Formula & Symmetry & System & Theory & Remark & Result \\
\hline
ScGe2SbTe5 & P3m1 & -3% biaxial strain in the (0001) plane & DFT-LDA & - & volume 27 Å3/atom \\
ZnTiIr2 & Fm-3m & - & r2SCAN+SOC & doubtful & average DOS within approximately ±0.2 eV of the Fermi level 0.086 states/eV per atom \\